First-principles data

Calculations on Ga5AlN6 (P31m) (-2% uniaxial strain along [11-20]) with HSE06@PBE yield a calculated E$_g$^dir of 3.305 eV. Calculations on NbTaNa$_2$O$_6$ (Fm-3m) with PBE yield a lowest optical-branch frequency at the BZ center (negative for an imaginary mode) of -128.7 cm^-1 and a relative permittivity ε$_r$ (electronic contribution, averaged over directions) of 5.678. With LAK, we obtain for Pt2NiCu3 (Cm) (-3% biaxial strain in the (001) plane) (remark: doubtful: the average over energy may be far from the value at the Fermi level itself, and can even change the other way) a DOS near E$_F$ (about ±0.2 eV) of 0.622 states/eV per atom. With vdW-DF-cx, we obtain for Cs5Cl3Br2 (Cmmm) (-1% uniaxial strain along [010]) a V/N of 35 Å3/atom.